Computed values

Formula; System; Theory; Remark; Infrared intensity per cell for polarization perpendicular to the surface [km/mol]
(110)-oriented silicon with hydrogen surface termination outside the reaction site; band of the bend of SiH bonded to three Si (4 modes per cell) at the reacting site after the step Cl* + H* → HCl(g) (at two bonded surface atoms (Ge-Cl and Ge-H)), cell covering 1.3 square nanometres; DFT-PBEsol; "not checked against measurements; the product may have lower forms"; 1.6
OH-terminated amorphous SiO2 (4.1 OH nm⁻²); band of the O-H stretch of weakly hydrogen-bonded OH bonded to Si (one mode per cell) at the reacting site after the step O-H* + Si(nPr)Cl3 → O-Si(nPr)Cl2* + HCl, cell covering 1.5 square nanometres; rev-vdW-DF2; "not checked against measurements; one small patch, and a learned potential made the glass; the product may have lower forms"; 15